{"compound": "Sr2Pd4CuGa3", "space_group": "No. 115", "method": "r2SCAN meta-GGA", "average Bader charge of Sr [e]": 1.42, "average Bader charge of Pd [e]": -0.84, "average Bader charge of Cu [e]": -0.07, "average Bader charge of Ga [e]": 0.20}
{"compound": "BaCuZnGe2", "space_group": "No. 119", "method": "r2SCAN meta-GGA", "average Bader charge of Ba [e]": 1.23, "average Bader charge of Cu [e]": -0.11, "average Bader charge of Zn [e]": 0.16, "average Bader charge of Ge [e]": -0.64}
{"compound": "LaIrPdSi2", "space_group": "No. 119", "method": "r2SCAN meta-GGA", "average Bader charge of La [e]": 1.57, "average Bader charge of Ir [e]": -1.41, "average Bader charge of Pd [e]": -0.70, "average Bader charge of Si [e]": 0.27}
{"compound": "K2Ce2VS6", "space_group": "No. 12", "method": "r2SCAN+rVV10", "average Bader charge of K [e]": 0.82, "average Bader charge of Ce [e]": 1.94, "average Bader charge of V [e]": 1.47, "average Bader charge of S [e]": -1.17}
{"compound": "TaNb6", "space_group": "No. 139", "method": "r2SCAN meta-GGA", "average Bader charge of Ta [e]": -0.12, "average Bader charge of Nb [e]": 0.02}
{"compound": "Fr2RuBr6", "space_group": "Fm-3m", "method": "r2SCAN+rVV10", "average Bader charge of Fr [e]": 0.86, "average Bader charge of Ru [e]": 1.12, "average Bader charge of Br [e]": -0.47}
{"compound": "PbBiO(PO4)", "space_group": "P-1", "method": "r2SCAN meta-GGA", "average Bader charge of Pb [e]": 1.51, "average Bader charge of Bi [e]": 1.99, "average Bader charge of P [e]": 3.86, "average Bader charge of O [e]": -1.47}
{"compound": "Ca2MgAu4Al3", "space_group": "No. 115", "method": "r2SCAN meta-GGA", "average Bader charge of Ca [e]": 1.45, "average Bader charge of Mg [e]": 1.53, "average Bader charge of Au [e]": -2.27, "average Bader charge of Al [e]": 1.55}
{"compound": "Hf4SnSb7", "space_group": "No. 6", "method": "r2SCAN meta-GGA", "average Bader charge of Hf [e]": 1.48, "average Bader charge of Sn [e]": -0.35, "average Bader charge of Sb [e]": -0.80}
{"compound": "SrIn6Sn4", "space_group": "P-6m2", "method": "r2SCAN meta-GGA", "average Bader charge of Sr [e]": 1.38, "average Bader charge of In [e]": 0.09, "average Bader charge of Sn [e]": -0.47}
{"compound": "inverse Heusler Fe2RuSi", "method": "r2SCAN meta-GGA", "average Bader charge of Fe [e]": 0.29, "average Bader charge of Ru [e]": -0.84, "average Bader charge of Si [e]": 0.26}
{"compound": "Mg5CuAg2", "space_group": "No. 55", "method": "r2SCAN meta-GGA", "average Bader charge of Mg [e]": 1.46, "average Bader charge of Cu [e]": -2.33, "average Bader charge of Ag [e]": -2.48}
{"compound": "Ba6Sr3Ir", "space_group": "No. 63", "method": "r2SCAN meta-GGA", "average Bader charge of Ba [e]": 0.51, "average Bader charge of Sr [e]": -0.24, "average Bader charge of Ir [e]": -2.31}
{"compound": "Ti2CrIn", "space_group": "No. 123", "method": "r2SCAN meta-GGA", "average Bader charge of Ti [e]": 0.93, "average Bader charge of Cr [e]": -0.95, "average Bader charge of In [e]": -0.91}
{"compound": "SrHf3N4", "space_group": "P63/mmc", "method": "r2SCAN meta-GGA", "average Bader charge of Sr [e]": 1.32, "average Bader charge of Hf [e]": 2.16, "average Bader charge of N [e]": -1.95}
{"compound": "ThAs8O18", "space_group": "C2/c", "method": "r2SCAN meta-GGA", "average Bader charge of Th [e]": 2.97, "average Bader charge of As [e]": 2.38, "average Bader charge of O [e]": -1.22}
{"compound": "barium cerium niobate", "space_group": "No. 12", "method": "r2SCAN+U", "average Bader charge of Ba [e]": 1.58, "average Bader charge of Ce [e]": 2.08, "average Bader charge of Nb [e]": 2.87, "average Bader charge of O [e]": -1.35}
{"compound": "BiPaCl2F6", "space_group": "No. 59", "method": "r2SCAN+rVV10", "average Bader charge of Bi [e]": 2.02, "average Bader charge of Pa [e]": 3.30, "average Bader charge of Cl [e]": -0.57, "average Bader charge of F [e]": -0.70}
{"compound": "CeNiAs", "space_group": "P-6m2", "method": "r2SCAN meta-GGA", "average Bader charge of Ce [e]": 1.54, "average Bader charge of Ni [e]": -0.45, "average Bader charge of As [e]": -1.09}
{"compound": "Sr2Ag2In", "space_group": "No. 127", "method": "r2SCAN meta-GGA", "average Bader charge of Sr [e]": 1.33, "average Bader charge of Ag [e]": -0.96, "average Bader charge of In [e]": -0.74}
{"compound": "BaSnTe2", "space_group": "No. 123", "method": "r2SCAN+rVV10", "average Bader charge of Ba [e]": 1.37, "average Bader charge of Sn [e]": 0.72, "average Bader charge of Te [e]": -1.04}
{"compound": "Sr2ZnFeO6", "space_group": "No. 225", "method": "r2SCAN+U", "average Bader charge of Sr [e]": 1.64, "average Bader charge of Zn [e]": 1.46, "average Bader charge of Fe [e]": 1.99, "average Bader charge of O [e]": -1.12}
{"compound": "Y5AgAl2", "space_group": "I4/mcm", "method": "r2SCAN meta-GGA", "average Bader charge of Y [e]": 1.30, "average Bader charge of Ag [e]": -2.44, "average Bader charge of Al [e]": -2.02}
{"compound": "Lu3NiGa5", "space_group": "P-62m", "method": "r2SCAN meta-GGA", "average Bader charge of Lu [e]": 1.52, "average Bader charge of Ni [e]": -0.90, "average Bader charge of Ga [e]": -0.73}
{"compound": "Pd4PtBi", "space_group": "C2/m", "method": "r2SCAN meta-GGA", "average Bader charge of Pd [e]": -0.10, "average Bader charge of Pt [e]": -0.39, "average Bader charge of Bi [e]": 0.79}
{"compound": "CaMgPtIn", "space_group": "Amm2", "method": "r2SCAN meta-GGA", "average Bader charge of Ca [e]": 1.37, "average Bader charge of Mg [e]": 1.42, "average Bader charge of Pt [e]": -2.36, "average Bader charge of In [e]": -0.42}
{"compound": "RbErP2O7", "space_group": "No. 14", "method": "r2SCAN meta-GGA", "average Bader charge of Rb [e]": 0.91, "average Bader charge of Er [e]": 2.33, "average Bader charge of P [e]": 3.88, "average Bader charge of O [e]": -1.57}
{"compound": "ZrRuB4", "space_group": "Pbam", "method": "r2SCAN meta-GGA", "average Bader charge of Zr [e]": 1.90, "average Bader charge of Ru [e]": -0.04, "average Bader charge of B [e]": -0.47}
{"compound": "CsW2O2F9", "space_group": "No. 13", "method": "r2SCAN meta-GGA", "average Bader charge of Cs [e]": 0.97, "average Bader charge of W [e]": 3.31, "average Bader charge of O [e]": -0.83, "average Bader charge of F [e]": -0.66}
{"compound": "C12H10CuIN4", "space_group": "No. 2", "method": "r2SCAN+rVV10", "average Bader charge of Cu [e]": 0.59, "average Bader charge of C [e]": 0.36, "average Bader charge of N [e]": -1.34, "average Bader charge of H [e]": 0.11, "average Bader charge of I [e]": -0.66}
{"compound": "CeRhAs", "space_group": "No. 62", "method": "r2SCAN meta-GGA", "average Bader charge of Ce [e]": 1.56, "average Bader charge of Rh [e]": -0.73, "average Bader charge of As [e]": -0.83}
{"compound": "CoSbAsO6", "space_group": "No. 163", "method": "r2SCAN+U", "average Bader charge of Co [e]": 1.50, "average Bader charge of Sb [e]": 3.07, "average Bader charge of As [e]": 2.86, "average Bader charge of O [e]": -1.24}